Calculated properties

| formula | space group | method | result | measured |
|---|---|---|---|---|
| Ti₄ZrNa₄O₁₂ | P3̄, #147 | DFT (r2SCAN) | magnetic moment 0.00 μ_B/atom | - |
| TaSn₂S₂ | R3m, #160 | vdW-DF-cx | E_form -0.71 eV per atom | - |
| Bi₂TlLi₂ | I4mm, #107 | r²SCAN+rVV10 | E_form -0.27 eV per atom | - |
| KBH₄ (potassium tetrahydridoborate) | P6₃mc, #186 | r²SCAN+rVV10 | ρ 1.33 g/cm3; decomposition energy ΔE_d (compound minus competing phases) 14 meV per atom; E_coh per atom 3.21 eV per atom | KBH4 (cubic, Fm-3m): density 1178 kg/m³, or 1.178 g/cm³ (298 K) |
| Sc₂LiCF₃ | P6₃/mmc, #194 | DFT (r2SCAN) | bulk modulus K 88 GPa | - |
| GaRbCs₂F₆ | Fm3̄m, #225 | r²SCAN, of the electrons alone, at long wavelengths | refractive index 1.488; birefringence 0.000 | - |
| ZrAgCsTe₃ | Cmcm, #63 | hybrid DFT (HSE06) | calculated band gap 0.32 eV | - |
| AlIr₂Mg | Fm3̄m, #225 | DFT-PBEsol | V/N 13.8 Å³/atom | - |
| Ca₂Pb (dicalcium plumbide) | P6₃/mmc, #194 | r²SCAN+rVV10 | total solar absorptance of a smooth, flat surface 51 %; plasmonic quality factor −ε_1/ε_2 at 300 nm 0.46; middle principal plasma frequency normalised by the highest 0.92 | - |
| Mg₂OF₂ | P3̄m1, #164 | DFT (r2SCAN) | ρ 3.21 g/cm3; decomposition energy ΔE_d (compound minus competing phases) 80 meV per atom; E_coh per atom 5.01 eV per atom | - |
| Zn₃Rh₂Y | Pma2, #28 | DFT-PBEsol | wavenumber of the lowest optical phonon at the Γ point 41 cm⁻¹; frequency of the highest optical mode at q = 0 neglecting LO–TO splitting 282 cm⁻¹; frequency of Y vibrating in phase with its periodic images 111 cm⁻¹ | - |
| Na3LiW2O8 | P1 | hybrid DFT (HSE06) | calculated band gap 5.42 eV | - |